We ran HISS on an N dangling bond bonded to three Ga, close to the interface of Si₃N₄ on polar GaN faces (0.9 Å into the GaN from interface 2, the N face, (000-1), of GaN against Si3N4, total charge 0, reaction: N-H + H′2 → N-H′ + HH′) (remark: one path at one site in one model; not checked against measurements) and found that its energy of the initial state relative to the neutral passivated site alone and H2 in the gas is 0.14 eV and its energy of the final state relative to the neutral passivated site alone and H2 in the gas is 0.81 eV.

We ran r2SCAN on a (Si2Al)≡N• dangling bond near the Si₃N₄/polar Al₀.₂₅Ga₀.₇₅N interfaces (1.2 Å into the amorphous Si3N4 from interface 1, the metal face, (0001), of Al0.25Ga0.75N against Si3N4, total charge 0, reaction: N-H + H′2 → N-H′ + HH′) (remark: one path at one site in one model; an end point may not be fully relaxed; not checked against measurements) and found that its energy of the initial state relative to the neutral passivated site alone and H2 in the gas is 1.23 eV.